DFT results

wurtzite ZnO, O self-interstitial (O_i), charge +1, spin 1/2, about C1 symmetry, nucleus: Zn with 4 O at 1.91 to 2.07 Å, 2.07 Å from the atom with the most spin
functional: r²SCAN on HSE06 geometries
remark: the isotropic part lacks core polarization
⁶⁷Zn isotropic hyperfine interaction A_iso: -10.2 MHz
⁶⁷Zn dipolar hyperfine coupling T (A∥ = a_iso + 2T): 2.66 MHz

InGaZnO4 (No. 10), F–H defect pair (F_i–H_i), Ga and Zn ordered in rows, charge +1, spin 1/2, about C1 symmetry, nucleus: Zn with 4 O at 1.96 to 2.02 Å, 2.02 Å from the atom with the most spin
functional: r²SCAN on HSE06 geometries
remark: a lower, rearranged state exists; the isotropic part lacks core polarization
⁶⁷Zn isotropic hyperfine interaction A_iso: -13.7 MHz
⁶⁷Zn dipolar hyperfine coupling T (A∥ = a_iso + 2T): -1.56 MHz